DFT results

r²SCAN predicts that Au replacing Co (4-fold site) in Co7 Ge6 Ti4 (#229) (1 out of 14) has a D(E) averaged from about 0.4 eV below to about 0.4 eV above E_F of 0.829 states/eV per atom.
vdW-DF-C09 predicts that a (11-20)-oriented slab of K1 Te2 Zr1 (~8 Å thick, indexed on the ordered crystal's axes, outermost K replaced by Cs) has a D(E) averaged from about 0.2 eV below to about 0.2 eV above E_F of 0.580 states/eV per atom.
PBEsol gives a neutral Br vacancy defect in Br2 Cs2 O1 Rb2 (#139) (calculated in a cell of 35 atoms) a total spin magnetic moment of the cell of 0.926 μB and a highest spin moment of any atom of 0.010 μB.
PBEsol gives Fe substituting for V in ilmenite-type CuVO3 (R-3) (1 in 8) a substitution energy E_sub of 3.91 eV.
rVV10 predicts that neutral antisite Ta on the W sublattice (site 1 of 3) in S1 Se7 Ta1 W3 (#156) (calculated in a cell of 36 atoms) has a D(E) averaged from about 0.4 eV below to about 0.4 eV above E_F of 0.317 states/eV per atom.
PBEsol predicts that a (11-20)-oriented surface of ordered Mg0.25Cd0.75Se0.25Te0.75 (#156) (t_film = 9.0 Å) has an electron affinity of 3.88 eV.
r²SCAN+D3(BJ) predicts that S7 Te1 V1 W3 (#156) has a unit-cell parameter a of 3.208 angstrom and a unit-cell parameter c of 25.12 angstrom.
r²SCAN+rVV10 predicts that neutral antisite W on the Ta sublattice (site 1 of 2) in C5 Ta2 V2 W1 (#160) (40-atom cell, chemical potentials of the pure elements) (remark: doubtful: the cells may differ in a second way, such as a distortion that only some of them made, so their differences needn't come from the stated change) has a formation energy of 1.65 eV.
BEEF-vdW predicts that Ag1 Au1 S4 Sn1 Sr1 (#5) has a calculated bandgap of 0.83 eV.
r²SCAN predicts that a neutral Ta vacancy defect in Ta3 W1 (#166) (calculated in a cell of 32 atoms) has a D(E) averaged from about 0.4 eV below to about 0.4 eV above E_F of 0.980 states/eV per atom.
r²SCAN gives HfZr2Cr2N5 (C2/m) a D(E) averaged from about 0.4 eV below to about 0.4 eV above E_F of 0.310 states/eV per atom, a spin polarisation of the electronic states near the Fermi level of 18.89 % and a highest spin moment of any atom of 2.735 μB.
MS-B86bl gives a substitutional Ti impurity in bcc sodium (1 out of 32) a D(E) averaged from about 0.4 eV below to about 0.4 eV above E_F of 0.519 states/eV per atom, a spin polarisation of the electronic states near the Fermi level of 9.48 % and a highest spin moment of any atom of 1.972 μB.
HSE06 predicts that In4 Lu1 Ni2 Y1 (#38) has a calculated bandgap of 0.00 eV.
r²SCAN+rVV10 gives a neutral Cu vacancy defect in Ag1 Au1 Cu1 In3 (#12) (calculated in a cell of 36 atoms) a D(E) averaged from about 0.4 eV below to about 0.4 eV above E_F of 0.326 states/eV per atom.
PBEsol gives Pb replacing In (site 2 of 2) in CdIn2Se4 (cadmium indium selenide) (#42) (1 out of 8) (remark: doubtful: it relaxed to a cell whose proportions differ from the given one's by over 8%) a calculated occupied-unoccupied gap of 0.000 eV.
WC predicts that Ge replacing Al in chalcopyrite silver aluminium selenide (1 out of 10) (remark: doubtful: the moment doesn't fit the electron count, so bands are partly filled on this k-mesh) has a calculated max. energy gap near E_F of 0.485 eV and a calculated occupied-unoccupied gap of 0.000 eV. In the lab, undoped AgAlSe2 (chalcopyrite, I-42d) shows a band gap of 2.55 eV.